DFT-HSE06 predicts that Sr4HfPbO8 in P2/m has a computed smallest direct gap of 3.537 eV.

DFT (LDA) predicts that ordered In0.6Al0.4As in Imm2 has a computed smallest direct gap of 0.260 eV.

DSH predicts that CuCdAlS3 in Cm (ε_biax = -1% in the (001) plane) has a computed smallest direct gap of 2.681 eV.

DFT-HSE06 predicts that CdB2GeO6 in R-3 (in the MgB2GeO6 lattice) has a computed smallest direct gap of 6.785 eV.

PBEsol+D3(BJ) predicts that CaLaNO in R3m (in the SrLaNO lattice) has a computed smallest direct gap of 1.939 eV.

TPSSh gives BeZn3Se2STe in Cm a computed smallest direct gap of 2.188 eV.

optB88-vdW predicts that 1T-PtS2 (ε_biax = +3% in the (10-10) plane) has a computed smallest direct gap of 0.720 eV.

DFT-HSE06 gives CuF3 in P6322 (-3% equibiaxial strain in (10-10), other strain components zero) a computed smallest direct gap of 0.429 eV, an energy relative to the unstrained cell of -49.21 meV/atom and a mean in-plane stress, positive in tension of -5.351 GPa.

PBE0+SOC gives Cd5SSe3Te in R3m (-1.2% uniaxial strain along [11-20]) a computed smallest direct gap of 1.100 eV, an energy relative to the unstrained cell of 0.630 meV/atom and a uniaxial stress, positive in tension of -0.575 GPa.

DFT-HSE06 gives ordered SrSe0.8Te0.2 in I4/m a computed smallest direct gap of 3.260 eV, a hole mass (harmonic mean over directions) of 0.428 m_e, a shear modulus (Hill average) of 27.13 GPa, a Young's modulus (Hill average) of 66.78 GPa, an elastic constant C11 of 87.78 GPa and an elastic constant C12 of 21.97 GPa.

r2SCAN+D3(BJ) gives ZnGeO3 in P-1 a computed smallest direct gap of 2.796 eV.

DFT-HSE06 predicts that InAl2NAs2 in Imm2 (ε_biax = -0.75% in the (100) plane) has a computed smallest direct gap of 0.928 eV, an energy relative to the unstrained cell of 1.340 meV/atom and a mean in-plane stress, positive in tension of -1.464 GPa.